DFT results

crystal & case & functional & remark & result \\
\hline
O vacancy in amorphous In–Ga–Zn–O with a cation ratio In:Ga:Zn of 5:1:3 & model 1 (168 atoms/cell) & DD-PBE0 + transition-state theory with r2SCAN prefactors & a learned potential made the glass; not checked against measurements; a lower path may be missing & activation energy of the defect's diffusivity (charge +2, 100 to 400 °C) 1.21 eV; log10 of the diffusivity's Arrhenius prefactor in cm²/s (charge +2, 100 to 400 °C) -3.0 \\
hydrogen interstitial defect in amorphous In-Ga-Zn oxide of metal composition In:Ga:Zn = 4:2:3 & model 3 (168 atoms/cell) & r2SCAN + transition-state theory & a learned potential made the glass; the activation energy is too high, to judge by measurements; corrected for the glass's own relaxation & activation energy of the defect's diffusivity (charge +1, 100 to 400 °C) 1.27 eV; log10 of the diffusivity's Arrhenius prefactor in cm²/s (charge +1, 100 to 400 °C) -1.0 \\
an O vacancy in amorphous In-Ga-Zn oxide (In:Ga:Zn = 3:1:1) & 168-atom sample no. 4 & HSE06 (relaxed in HSE06) + transition-state theory with r2SCAN prefactors & a learned potential made the glass; not checked against measurements & activation energy of the defect's diffusivity (charge +2, 100 to 400 °C) 1.20 eV; log10 of the diffusivity's Arrhenius prefactor in cm²/s (charge +2, 100 to 400 °C) -1.5 \\
V_O defect in amorphous In-Ga oxide, In/Ga = 2/1 & model 2 (180 atoms/cell) & HSE06 + transition-state theory with r2SCAN prefactors & a learned potential made the glass; not checked against measurements; the highest saddle's energy is only estimated & activation energy of the defect's diffusivity (charge +2, 100 to 400 °C) 1.27 eV; log10 of the diffusivity's Arrhenius prefactor in cm²/s (charge +2, 100 to 400 °C) -1.1 \\